Computed values

PBEsol+DMFT run on MnGaGe (space group P4/nmm, tetragonal), Al substitutional on Ge (AlGe), 1 out of 8 (remark: doubtful: the result may owe much to the strain of another method's geometry) finished: largest screened d-shell local moment in the paramagnetic phase = 2.248 Bohr magnetons, highest instantaneous on-site magnetic moment of the d electrons = 2.786 Bohr magnetons
PBEsol+DMFT run on Ti8Ta (space group I4/mmm, tetragonal) finished: largest screened d-shell local moment in the paramagnetic phase = 0.233 Bohr magnetons, highest instantaneous on-site magnetic moment of the d electrons = 1.684 Bohr magnetons, effective mass enhancement = 1.225
PBEsol+DMFT run on Fe13Co2Pt (space group P4/mmm), Ni substituting for Fe (site 4 of 4), 7.69% Ni finished: largest screened d-shell local moment in the paramagnetic phase = 2.290 Bohr magnetons, highest instantaneous on-site magnetic moment of the d electrons = 2.612 Bohr magnetons
PBEsol+DMFT run on MoRu2Co(11-20) surface (space group P-6m2, hexagonal), slab thickness = 5.4 Å finished: largest screened d-shell local moment in the paramagnetic phase = 1.347 Bohr magnetons, highest instantaneous on-site magnetic moment of the d electrons = 1.815 Bohr magnetons, effective mass enhancement = 2.305
PBEsol+DMFT run on MgLa2YCo (space group P4/mmm, tetragonal), neutral Y vacancy defect (VY), 30 atoms/cell finished: largest screened d-shell local moment in the paramagnetic phase = 0.074 Bohr magnetons, highest instantaneous on-site magnetic moment of the d electrons = 1.385 Bohr magnetons
PBEsol+DMFT run on Co2CdSi (space group Cmmm, orthorhombic) finished: largest screened d-shell local moment in the paramagnetic phase = 0.192 Bohr magnetons, highest instantaneous on-site magnetic moment of the d electrons = 1.331 Bohr magnetons, effective mass enhancement = 1.495
PBEsol+DMFT run on TaRuCoAl (space group F-43m), Ga substituting for Al, 1 in 8 finished: largest screened d-shell local moment in the paramagnetic phase = 0.587 Bohr magnetons, highest instantaneous on-site magnetic moment of the d electrons = 1.496 Bohr magnetons
PBEsol+DMFT run on FeCoAl2, (110) film, ~8 Å thick, outermost Co replaced by Ni finished: largest screened d-shell local moment in the paramagnetic phase = 1.509 Bohr magnetons, highest instantaneous on-site magnetic moment of the d electrons = 2.078 Bohr magnetons, effective mass enhancement = 2.682
PBEsol+DMFT run on NbW3S4Te4 (space group Pm, monoclinic), As substitutional on S (AsS) (site 2 of 4), 1 out of 8 finished: largest screened d-shell local moment in the paramagnetic phase = 0.161 Bohr magnetons, highest instantaneous on-site magnetic moment of the d electrons = 1.702 Bohr magnetons
PBEsol+DMFT run on Co4Pt5 (space group I4/mmm, tetragonal), Au substitutional on Pt (AuPt) (next to 8 Co and 4 Pt), 1 out of 15 finished: largest screened d-shell local moment in the paramagnetic phase = 1.443 Bohr magnetons, highest instantaneous on-site magnetic moment of the d electrons = 1.861 Bohr magnetons
PBEsol+DMFT run on Ta2NbVN4(11-20) surface (space group P-6m2, hexagonal), slab thickness = 4.3 Å finished: largest screened d-shell local moment in the paramagnetic phase = 0.446 Bohr magnetons, highest instantaneous on-site magnetic moment of the d electrons = 1.821 Bohr magnetons, effective mass enhancement = 1.210
PBEsol+DMFT run on CrPt12Sn3 (space group P4/mmm, tetragonal) finished: largest screened d-shell local moment in the paramagnetic phase = 3.685 Bohr magnetons, highest instantaneous on-site magnetic moment of the d electrons = 3.884 Bohr magnetons
PBEsol+DMFT run on Hf3Ti2In (space group Cmmm, orthorhombic) finished: largest screened d-shell local moment in the paramagnetic phase = 0.242 Bohr magnetons, highest instantaneous on-site magnetic moment of the d electrons = 1.650 Bohr magnetons, effective mass enhancement = 1.121
PBEsol+DMFT run on TaMoN (space group P4/nmm, tetragonal), Mn substitutional on Mo (MnMo), 1 out of 8 finished: largest screened d-shell local moment in the paramagnetic phase = 0.307 Bohr magnetons, highest instantaneous on-site magnetic moment of the d electrons = 1.950 Bohr magnetons
PBEsol+DMFT run on NiCu2O4 (space group Fddd, orthorhombic), Pd substitutional on Ni (PdNi), 1 out of 4 finished: largest screened d-shell local moment in the paramagnetic phase = 2.675 Bohr magnetons, highest instantaneous on-site magnetic moment of the d electrons = 2.754 Bohr magnetons
PBEsol+DMFT run on titanous chloride (space group C2/c, monoclinic) finished: largest screened d-shell local moment in the paramagnetic phase = 0.948 Bohr magnetons, highest instantaneous on-site magnetic moment of the d electrons = 1.422 Bohr magnetons